formula  space group  theory  remark  net magnetization [Bohr magnetons per atom]
intermetallic Sc<sub>5</sub>Ni<sub>2</sub>Bi  I4/mcm, No. 140  r2SCAN  the magnetic order is undecided  0.14
Sc<sub>5</sub>Si<sub>2</sub>Te<sub>2</sub>  Cmcm, No. 63  r2SCAN  -  0.00
LiYMgWO<sub>6</sub>  P2<sub>1</sub>, No. 4  r2SCAN  -  0.00
thallium bismuth sulfide TlBiS<sub>2</sub>  R-3m, No. 166  HSE06+D3  -  0.00
intermetallic Ca<sub>4</sub>Au  C2/m, No. 12  r2SCAN  -  0.00
CaZr(BO<sub>3</sub>)<sub>2</sub>  R-3, No. 148  HSE06  -  0.00
Zr<sub>6</sub>ON<sub>2</sub>  Pnnm, No. 58  r2SCAN  -  0.00
vanadium molybdenum silicide V<sub>3</sub>Mo<sub>3</sub>Si<sub>2</sub>  R32, No. 155  r2SCAN  -  0.00